GdZrH<sub>4</sub> in #123 | DFT-r2SCAN | ΔE<sub>f</sub>: -0.7 eV atom⁻¹